First-principles data

With LC-ωPBE-D3(BJ)/SMD//B3LYP-D4, we obtain for the reaction HF + Si(OH)3(SnH3) → SiF(OH)3 + SnH4 in aqueous solution (pure water as a continuum only, non-dissociated solutes at 1 mol/L) (remark: checked against only a few measurements; the continuum hydrates HF too weakly) a G(products) − G(reactants) at 25 °C of -133.3 kJ mol⁻¹.
Calculations on the reaction HF + InCl2(AsH2)(H2O) → AsH3 + InFCl2(H2O) in aqueous solution (pure water as a continuum only, non-dissociated solutes at 1 mol/L) with r2SCAN-D4/SMD//B3LYP-D4 (remark: checked against only a few measurements; the continuum hydrates HF too weakly) yield a G(products) − G(reactants) at 25 °C of 14.5 kJ mol⁻¹.